Calculations on a nanosheet of Sc3BiSe2Te4 with revTPSS (remark: doubtful) yield an electron affinity of 5.02 eV.

Calculations on a (100) slab of tetragonal zirconium oxysulfide (7.2 Å thick film) with HSE06@PBE yield an electron affinity of 3.44 eV.

With optB88-vdW, we obtain for a (11-20) slab of SnGeSeTe (R3m, No. 160) (6.3 Å thick film) an electron affinity of 4.41 eV.

Calculations on a nanosheet of W2Se3S (Cm, No. 8) (number of layers: 1) with rev-vdW-DF2 yield an electron affinity of 3.80 eV.

Calculations on a (001) film of CsI (about 8 Å thick) with HSE03 yield an electron affinity of 1.31 eV.

Calculations on a (110) slab of rock-salt barium telluride (Fm-3m, No. 225) (19.7 Å thick film) with PBEsol yield an electron affinity of 2.79 eV. In experiments on BaTe (cubic, Fm-3m), the electron affinity is 1.43 eV (298 K).

Calculations on a (110) slab of tetragonal zircon BVO (I4_1/amd, No. 141) (10.5 Å thick film) with vdW-DF yield an electron affinity of 5.06 eV.

Calculations on a nanosheet of beta-H2NiO2 (4-layer) with r2SCAN+rVV10 yield an electron affinity of 0.88 eV.

Calculations on a (11-20) slab of InGaZnO4 (IGZO) (R3m, No. 160) (8.3 Å thick film) with PBEsol+D3(BJ) yield an electron affinity of 4.64 eV.

Calculations on the (100) surface of Ga3AsSb2 (I-4m2) (4.2 Å film) with rSCAN yield an electron affinity of 4.07 eV.

With PBEsol, we obtain for a nanosheet of ZrSSe an electron affinity of 5.37 eV.

With PBE0@PBE, we obtain for a (100) slab of Si2CN4 (Aea2, No. 41) (13.8 Å thick film) an electron affinity of 1.98 eV.